Simulation summary

amorphous SiO2 with 4.1 OH/nm², tricarbonyl(trimethylenemethane)ruthenium adsorbed on a full inhibitor layer of 1,2,4-triazole (bound by triazole + OH* → C2H2N3* + H2O; 3.4 per nm²), less one molecule per cell,, 1.45 nm² supercell
functional: rev-vdW-DF2//r²SCAN+rVV10
remark: not checked against measurements; one patch of a glass that a learned potential made; the slab has a lower form
non-dissociative adsorption energy (negative if bound): -0.61 eV

Ru (0001), bare, H2 adsorbed on a full inhibitor layer of trimethoxy(propyl)silane (bound by Si(nPr)(OMe)3 → SiC6H15O3* + ½ H2; 1.9 per nm²), 1.57 nm² supercell
functional: RPBE//r²SCAN+rVV10
remark: r2SCAN+rVV10 missed its lab check on layers' densities and losses; the adsorbed molecule has a nearly broken bond; the reference surface relaxed to a lower form
non-dissociative adsorption energy (negative if bound): 0.12 eV